[optB88-vdW//r²SCAN+rVV10] bare (0001) face of ruthenium, reaction RuCp2 → C10H9Ru* + H* (by C-H scission; RuCp2 = bis(cyclopentadienyl)ruthenium) at a full inhibitor layer of (dimethylamino)trimethylsilane (bound by SiMe3(NMe2) → SiC5H14N* + ½ H2; 1.9 per nm²), less one molecule per cell,, 1.57 nm² cell (remark: not checked against measurements; other bonds change too; the inhibitors move aside, over an unknown barrier): transition-state energy (relative to the separated reactants) = -1.46 eV, shift of the transition-state energy by the inhibitor (inhibited less uninhibited surface, each at its best site) = 0.10 eV, reaction energy (from the separated reactants to the adsorbed products) = -1.90 eV
[HSE06-D3(BJ)//r²SCAN+rVV10] amorphous SiO2 surface with an OH density of 4.1 nm⁻², reaction Ru(tmm)(CO)3 → Ru(tmm)(CO)2* + CO (Ru(tmm)(CO)3 = tricarbonyl(trimethylenemethane)ruthenium) at a full inhibitor layer of (3-aminopropyl)triethoxysilane (bound by APTES + H* → SiC7H18NO2* + C2H6O; 1.4 per nm²), 1.45 nm² cell (remark: not checked against measurements; from a constrained structure, not a true saddle; one patch of a glass that a learned potential made; the slab has a lower form): transition-state energy (relative to the separated reactants) = 1.66 eV, activation barrier (from the adsorbed state) = 2.30 eV, shift of the transition-state energy by the inhibitor (inhibited less uninhibited surface, each at its best site) = 0.72 eV
[r²SCAN+rVV10] amorphous Al2O3 surface with an OH density of 7.2 nm⁻², reaction O-H* + Mo(MeCp)(CO)2(NO) → O-Mo(CO)2(NO)* + MeCpH (Mo(MeCp)(CO)2(NO) = dicarbonyl(methylcyclopentadienyl)(nitrosyl)molybdenum) at a full inhibitor layer of bis(dimethylamino)dimethylsilane (bound by SiMe2(NMe2)2 + H* → SiC4H12N* + C2H7N; 1.8 per nm²), 1.11 nm² cell (remark: not checked against measurements; an unconfirmed saddle; one patch of a glass that a learned potential made; the slab has a lower form): transition-state energy (relative to the separated reactants) = 1.63 eV, activation barrier (from the adsorbed state) = 2.27 eV, shift of the transition-state energy by the inhibitor (inhibited less uninhibited surface, each at its best site) = 1.44 eV
[HSE06-D3(BJ)//r²SCAN+rVV10] amorphous Si3N4 with 4.3 NH2 and 4.3 NH per 100 Å² of surface, reaction [C2H3O2]* + Hf(NO3)4 → NO3* + [C2H3O2]Hf(NO3)3 at a full inhibitor layer of acetic acid (bound by AcOH + NH2* → C2H3O2* + NH3; 4.3 per nm²), 1.16 nm² cell (remark: not checked against measurements; from a constrained structure, not a true saddle; its edge-sharing tetrahedra may be unusually reactive; one patch of a glass that a learned potential made; the slab has a lower form): transition-state energy (relative to the separated reactants) = 1.75 eV, activation barrier (from the adsorbed state) = 2.91 eV
[optB88-vdW//r²SCAN+rVV10] bare (110) face of tungsten, reaction Hf(MeCp)2Me(OMe) → Hf(MeCp)2(OMe)* + Me* (Hf(MeCp)2Me(OMe) = methoxo(methyl)bis(methylcyclopentadienyl)hafnium) at a full inhibitor layer of acetic acid (bound by AcOH → C2H3O2* + ½ H2; 7.4 per nm²), less one molecule per cell,, 1.48 nm² cell (remark: not checked against measurements; from a constrained structure, not a true saddle; the inhibitors move aside, over an unknown barrier): transition-state energy (relative to the separated reactants) = 3.51 eV, activation barrier (from the adsorbed state) = 4.25 eV, shift of the transition-state energy by the inhibitor (inhibited less uninhibited surface, each at its best site) = 5.93 eV